## W–O bond cleavage in WO2(OH)-OWO2OH (a cluster model of WO3) by OH⁻ in aqueous solution, 2 additional explicit water molecules, 1 M etchant, hydrolysis
LC-ωPBE-D3(BJ)/SMD//B3LYP-D4 results
remark: this method missed its lab check; the change with temperature is unreliable; the metal has fewer neighbors than in many solids, so may react far more easily than its film; the metal may hold too few waters; ωB97M-V's barriers on metals are below measured ones; forms with a further bridge, which can be much lower, were left out
log10 of the Eyring rate constant per bond (s⁻¹) at 80 °C and 1 M etchant: 10.6

## the aqueous cleavage of the Si-O bond of Si(OH)3-OAs(OH)2 (a cluster model of arsenic-doped oxide) by H3PO4, 3 further explicit waters, etchant at 1 mol/L, associative path
PBE0-D3(BJ)/SMD//B3LYP-D4 results
remark: this method missed its lab check; the change with temperature is unreliable
log10 of the Eyring rate constant per bond (s⁻¹) at 80 °C and 1 M etchant: 2.0
log10 of the Eyring rate constant per bond (s⁻¹) at 160 °C and 1 M etchant: 1.9

## aqueous cleavage of the Si-H bond of Si(AsH2)(SiH3)(OH)-H (a cluster model of silicon with arsenic) by HF, 3 additional explicit H₂O, etchant at 1 mol L⁻¹, associative reaction path
LC-ωPBE-D3(BJ)/SMD//B3LYP-D4 results
remark: this method missed its lab check; the change with temperature is unreliable
log10 of the Eyring rate constant per bond (s⁻¹) at 80 °C and 1 M etchant: 1.4

## aqueous cleavage of the Si-Sb bond of SiH2(OH)-SbH2 (a cluster model of antimony-doped silicon) by HF2⁻, 3 additional explicit H₂O, etchant at 1 mol L⁻¹, associative reaction path
PBE0-D3(BJ)/SMD//B3LYP-D4 results
remark: this method missed its lab check; the change with temperature is unreliable; the vibrations don't confirm a saddle
log10 of the Eyring rate constant per bond (s⁻¹) at 80 °C and 1 M etchant: 4.0

## water-induced In–As bond scission in aqueous In(OH)2(H2O)-AsH2 (a molecular model of InAs), 3 extra explicit H2O, pure water, hydrolysis reaction
r²SCAN-D4/SMD//B3LYP-D4 results
remark: this method missed its lab check; the change with temperature is unreliable; the metal has fewer neighbors than in many solids, so may react far more easily than its film; the metal may hold too few waters; ωB97M-V's barriers on metals are below measured ones
log10 of the Eyring rate constant per bond (s⁻¹) in pure water at 80 °C: -0.2
log10 of the Eyring rate constant per bond (s⁻¹) in pure water at 160 °C: 0.7

## aqueous cleavage of the Ge-Ge bond of Ge(GeH3)(OH)2-GeH3 (a cluster model of germanium) by acid hydrolysis with H3O⁺, 1 M etchant, +3 explicit H2O, direct reaction, no adduct formed
PBE0-D3(BJ)/SMD//B3LYP-D4 results
remark: this method missed its lab check; the change with temperature is unreliable; probably too high, as the hydronium must stay beside the bond; ωB97M-V's barriers for Ge and SiGe are far above those from measured etch rates
log10 of the Eyring rate constant per bond (s⁻¹) at 80 °C and 1 M etchant: -14.2
log10 of the Eyring rate constant per bond (s⁻¹) at 160 °C and 1 M etchant: -11.2

## wet-chemical oxidation by aqueous HO2⁻ of the Ge-H bond in GeH3-H, concerted oxidation with 3 additional explicit waters, etchant concentration 1 mol L⁻¹
r²SCAN-D4/SMD//B3LYP-D4 results
remark: this method missed its lab check; the change with temperature is unreliable; ωB97M-V's barriers for Ge and SiGe are far above those from measured etch rates
log10 of the Eyring rate constant per bond (s⁻¹) at 80 °C and 1 M etchant: -0.8

## HF attack on AlF2(H2O)3-F with Al–F cleavage in water, 3 extra explicit H2O, [etchant] = 1 M, incoming ligand coordinates to the metal first
LC-ωPBE-D3(BJ)/SMD//B3LYP-D4 results
remark: this method missed its lab check; the change with temperature is unreliable; ωB97M-V's barriers on metals are below measured ones
log10 of the Eyring rate constant per bond (s⁻¹) at 80 °C and 1 M etchant: 7.4

## water-induced Sn–O bond scission in aqueous Sn(OH)3-OSn(OH)3 (a molecular model of SnO2), 4 extra explicit H2O, pure water, hydrolysis reaction
PBE0-D3(BJ)/SMD//B3LYP-D4 results
remark: this method missed its lab check; the change with temperature is unreliable; the metal has fewer neighbors than in many solids, so may react far more easily than its film; the metal may hold too few waters; ωB97M-V's barriers on metals are below measured ones; forms with a further bridge, which can be much lower, were left out
log10 of the Eyring rate constant per bond (s⁻¹) in pure water at 80 °C: 7.0
log10 of the Eyring rate constant per bond (s⁻¹) in pure water at 160 °C: 8.0

## HF2⁻ attack on Si(GeH3)3–H (molecular model of SiGe) in water with rupture of the Si–H bond, 3 additional explicit H₂O, etchant at 1 mol L⁻¹, associative reaction path
LC-ωPBE-D3(BJ)/SMD//B3LYP-D4 results
remark: this method missed its lab check; the change with temperature is unreliable
log10 of the Eyring rate constant per bond (s⁻¹) at 80 °C and 1 M etchant: -3.0

## Si nitride Si-N scission by H3PO4 (Si(NH2)F2-NHSiH3 cluster, aqueous phase), 3 additional explicit H₂O, etchant at 1 mol L⁻¹, associative reaction path
r²SCAN-D4/SMD//B3LYP-D4 results
remark: this method missed its lab check; the change with temperature is unreliable; probably overstates the barrier, as another protonated group would leave first; ωB97M-V's Si-N barriers are far below those from measured etch rates
log10 of the Eyring rate constant per bond (s⁻¹) at 80 °C and 1 M etchant: 7.2
log10 of the Eyring rate constant per bond (s⁻¹) at 160 °C and 1 M etchant: 6.7

## aqueous oxidation of the Si-H bond of Si(OSiH3)(SiH3)(OH)-H (a cluster model of silicon with oxygen) by HO2⁻, reactants plus 3 explicit H2O, etchant conc. 1 M, multistep oxidative route
DLPNO-CCSD(T)/CBS//B3LYP-D4 plus ωB97M-V/SMD solvation results
remark: this method missed its lab check; the change with temperature is unreliable
log10 of the Eyring rate constant per bond (s⁻¹) at 80 °C and 1 M etchant: 6.3

## the aqueous cleavage of the Si-Si bond of SiH-Si across the dimer of a nine-atom cage cut from Si(100) and capped with H (a cluster model of silicon) by water, 3 further explicit waters, in pure water, direct path with no adduct
ωB97M-V/C-PCM//B3LYP-D4 results
remark: this method missed its lab check; the change with temperature is unreliable
log10 of the Eyring rate constant per bond (s⁻¹) in pure water at 80 °C: -4.1
log10 of the Eyring rate constant per bond (s⁻¹) in pure water at 160 °C: -2.4

## the aqueous cleavage of the Si-O bond of Si(OSiH3)2(OH)-OSiH3 (a cluster model of SiO2) by H2F3⁻, 3 further explicit waters, etchant at 1 mol/L, associative path
ωB97M-V/C-PCM//B3LYP-D4 results
remark: this method missed its lab check; the change with temperature is unreliable
log10 of the Eyring rate constant per bond (s⁻¹) at 80 °C and 1 M etchant: 3.2

## silicon nitride wet-etch step in which aqueous HF with acetic acid breaks the Si-N bond of the model cluster Si(OH)3-N(SiH3)2, microsolvated by 3 additional H2O, c(preassociated etchant) = 1 mol/L, associative path
LC-ωPBE-D3(BJ)/SMD//B3LYP-D4 results
remark: this method missed its lab check; the change with temperature is unreliable; ωB97M-V's Si-N barriers are far below those from measured etch rates
decadic logarithm of the Eyring–Polanyi rate per bond in s⁻¹ at 80 °C with the pre-formed etchant complex at 1 mol dm⁻³: 1.3

## cleavage of the Ga–O bond by HCl in water for the Ga(OH)F(H2O)-OGa(OH)2(H2O) cluster model of Ga2O3, explicit solvation by 3 extra waters, 1 molar etchant in preassociated form, bond from metal to entering group formed first
ωB97M-V/C-PCM//B3LYP-D4 results
remark: this method missed its lab check; the change with temperature is unreliable; the metal has fewer neighbors than in many solids, so may react far more easily than its film; the metal may hold too few waters; ωB97M-V's barriers on metals are below measured ones; forms with a further bridge, which can be much lower, were left out
decadic logarithm of the Eyring–Polanyi rate per bond in s⁻¹ at 80 °C with the pre-formed etchant complex at 1 mol dm⁻³: 7.3

## aqueous reaction in which the HO2⁻ anion oxidizes the germanium–silicon bond of the SiGe model cluster GeH2(OH)-SiH3, reactants plus 3 explicit H2O, etchant conc. 1 M, multistep oxidative route
PBE0-D3(BJ)/SMD//B3LYP-D4 results
remark: this method missed its lab check; the change with temperature is unreliable; ωB97M-V's barriers for Ge and SiGe are far above those from measured etch rates
log10 of the Eyring rate constant per bond (s⁻¹) at 80 °C and 1 M etchant: 7.1

## cleavage of the Si–O bond in Si(CH3)2F-OSiH3, a molecular model of low-k organosilicate glass, by the HF2⁻ ion in water, 3 additional explicit H₂O, etchant at 1 mol L⁻¹, associative reaction path
LC-ωPBE-D3(BJ)/SMD//B3LYP-D4 results
remark: this method missed its lab check; the change with temperature is unreliable
log10 of the Eyring rate constant per bond (s⁻¹) at 80 °C and 1 M etchant: 1.5

## the aqueous cleavage of the Sn-O bond of Sn(OH)3-OZn(OH)(H2O)2 (a cluster model of an oxide of In, Ga, Zn or Sn, such as IGZO or ITO) by F⁻, 3 further explicit waters, etchant at 1 mol/L, a path on which the metal first binds the new group
PBE0-D3(BJ)/SMD//B3LYP-D4 results
remark: this method missed its lab check; the change with temperature is unreliable; the metal has fewer neighbors than in many solids, so may react far more easily than its film; the metal may hold too few waters; ωB97M-V's barriers on metals are below measured ones; forms with a further bridge, which can be much lower, were left out
log10 of the Eyring rate constant per bond (s⁻¹) at 80 °C and 1 M etchant: 5.5

## Al–N bond rupture by aqueous H3PO4 attack on the [Al(OH)3–NH2]⁻ cluster used to model AlN in alkali, 3 extra explicit H2O, [etchant] = 1 M, incoming ligand coordinates to the metal first
LC-ωPBE-D3(BJ)/SMD//B3LYP-D4 results
remark: this method missed its lab check; the change with temperature is unreliable; the metal has fewer neighbors than in many solids, so may react far more easily than its film; the metal may hold too few waters; ωB97M-V's barriers on metals are below measured ones
log10 of the Eyring rate constant per bond (s⁻¹) at 80 °C and 1 M etchant: 9.3
log10 of the Eyring rate constant per bond (s⁻¹) at 160 °C and 1 M etchant: 10.2

## Si–Ge bond cleavage in Si(GeH3)(OH)2-GeH3 (a cluster model of SiGe) by aqueous F⁻ in the presence of NH4⁺, microsolvated by 3 additional H2O, c(preassociated etchant) = 1 mol/L, associative path
LC-ωPBE-D3(BJ)/SMD//B3LYP-D4 results
remark: this method missed its lab check; the change with temperature is unreliable; ωB97M-V's barriers for Ge and SiGe are far above those from measured etch rates
decadic logarithm of the Eyring–Polanyi rate per bond in s⁻¹ at 80 °C with the pre-formed etchant complex at 1 mol dm⁻³: 3.2

## reaction of NH2OH, via its O atom, with the SiO2 cluster model Si(OH)2F-OSiH3 that breaks the Si–O bond in aqueous solution, 3 additional explicit H₂O, etchant at 1 mol L⁻¹, associative reaction path
DLPNO-CCSD(T)/CBS//B3LYP-D4 plus ωB97M-V/SMD solvation results
remark: this method missed its lab check; the change with temperature is unreliable
log10 of the Eyring rate constant per bond (s⁻¹) at 80 °C and 1 M etchant: -0.8

## rupture of the Ge–H bond in GeH2(GeH3)-H (a cluster representing germanium) on reaction with HF2⁻ in aqueous medium, 1 M etchant, +3 explicit H2O, direct reaction, no adduct formed
LC-ωPBE-D3(BJ)/SMD//B3LYP-D4 results
remark: this method missed its lab check; the change with temperature is unreliable; ωB97M-V's barriers for Ge and SiGe are far above those from measured etch rates
log10 of the Eyring rate constant per bond (s⁻¹) at 80 °C and 1 M etchant: -8.9

## F⁻-induced Si–O bond scission in the SiO2 model cluster Si(OSiH3)F2-OSiH3 in water, 3 additional explicit H₂O, etchant at 1 mol L⁻¹, associative reaction path
ωB97M-V/C-PCM//B3LYP-D4 results
remark: this method missed its lab check; the change with temperature is unreliable
log10 of the Eyring rate constant per bond (s⁻¹) at 80 °C and 1 M etchant: 3.3

## F⁻-induced Si–Si bond scission in the silicon model cluster Si(OH)3–SiH3 in water, no further explicit waters, etchant at 1 mol/L, associative path
DLPNO-CCSD(T)/CBS//B3LYP-D4 plus ωB97M-V/SMD solvation results
remark: this method missed its lab check; the change with temperature is unreliable; with so few waters the separated reactants lie too high, so the etchant seems too reactive
log10 of the Eyring rate constant per bond (s⁻¹) at 80 °C and 1 M etchant: 9.6

## aqueous cleavage of the Si-O bond of Si(OSi(OH)3)(OH)2-OSi(OH)3 (a cluster model of SiO2) by H3PO4, 3 additional explicit H₂O, etchant at 1 mol L⁻¹, associative reaction path
PBE0-D3(BJ)/SMD//B3LYP-D4 results
remark: this method missed its lab check; the change with temperature is unreliable
log10 of the Eyring rate constant per bond (s⁻¹) at 80 °C and 1 M etchant: 2.2
log10 of the Eyring rate constant per bond (s⁻¹) at 160 °C and 1 M etchant: 1.9

## HF-aided reaction of Si(OH)3-NH2 (SiN cluster model) with liquid water to break the Si-N bond, 3 additional explicit H₂O, etchant at 1 mol L⁻¹, associative reaction path
ωB97M-V/C-PCM//B3LYP-D4 results
remark: this method missed its lab check; the change with temperature is unreliable; another path, with a much lower barrier, may be taken instead; ωB97M-V's Si-N barriers are far below those from measured etch rates
log10 of the Eyring rate constant per bond (s⁻¹) at 80 °C and 1 M etchant: 9.2

## aqueous-phase Si–Ge bond scission by OH⁻ in the Si(OSiH3)3-GeH3 model cluster for SiGe under native oxide, 3 additional explicit H₂O, etchant at 1 mol L⁻¹, associative reaction path
LC-ωPBE-D3(BJ)/SMD//B3LYP-D4 results
remark: this method missed its lab check; the change with temperature is unreliable; ωB97M-V's barriers for Ge and SiGe are far above those from measured etch rates
log10 of the Eyring rate constant per bond (s⁻¹) at 80 °C and 1 M etchant: 3.4

## Si–O bond-breaking reaction of the SiO2 model cluster Si(OH)2F-OSiH3 with HO2⁻ (O–O bond retained) in water, 3 additional explicit H₂O, etchant at 1 mol L⁻¹, associative reaction path
LC-ωPBE-D3(BJ)/SMD//B3LYP-D4 results
remark: this method missed its lab check; the change with temperature is unreliable
log10 of the Eyring rate constant per bond (s⁻¹) at 80 °C and 1 M etchant: 2.4

## aqueous cleavage of the Si-H bond of Si-H on the dimer of a nine-atom cage cut from Si(100) and capped with H (a cluster model of silicon) by HF2⁻, 3 additional explicit H₂O, etchant at 1 mol L⁻¹, associative reaction path
LC-ωPBE-D3(BJ)/SMD//B3LYP-D4 results
remark: this method missed its lab check; the change with temperature is unreliable
log10 of the Eyring rate constant per bond (s⁻¹) at 80 °C and 1 M etchant: -6.6

## reaction in which aqueous F⁻ cleaves the Si-Cl bond of SiH3-Cl, 3 additional explicit H₂O, etchant at 1 mol L⁻¹, associative reaction path
PBE0-D3(BJ)/SMD//B3LYP-D4 results
remark: this method missed its lab check; the change with temperature is unreliable; rough, as its top isn't a saddle
log10 of the Eyring rate constant per bond (s⁻¹) at 80 °C and 1 M etchant: 7.2

## Si-H scission by HF (aq., Si(SiH3)3-H cluster for Si), 1 M etchant, +3 explicit H2O, direct reaction, no adduct formed
r²SCAN-D4/SMD//B3LYP-D4 results
remark: this method missed its lab check; the change with temperature is unreliable
log10 of the Eyring rate constant per bond (s⁻¹) at 80 °C and 1 M etchant: -2.9